Cu2In3 (C2/m) | PET-MAD-S 1.6 (machine-learned potential) | volume per atom: 19.2 A^3/atom
Cd7S5Se2 (R3m), -3% (0001) biaxial strain | GGA-PBE | strain along the (0001) plane normal: 2.542 %
Zn2Cd2SeTe3 (R3m), -2.4% biaxial strain in the (0001) plane | Stillinger-Weber (force field) | total energy per atom referenced to zero strain: 9.684 meV/atom | mean in-plane normal stress in the tension-positive convention: -2.193 GPa
NbMoNi4Al2 (P4/mmm), strained +4.5% in shear between [001] and [100] | GGA-PBEsol | average DOS within approximately ±0.2 eV of the Fermi level: 0.620 states/eV per atom | total energy per atom referenced to zero strain: 8.303 meV/atom | shear stress: 4.632 GPa